Within HSE06 at r2SCAN's lattice, the oxygen–oxygen complex (O(i)–O(i)) in Si (silicon) (charge state 0, Cs symmetry) is found to have an average distance between one of the two defect O atoms and 2 neighboring Si atoms (64-site supercell, single k-point) of 1.630 Å and an average O–Si bond length (2 bonds) for the second of the defect's two O atoms (64-site supercell, single k-point) of 1.638 Å.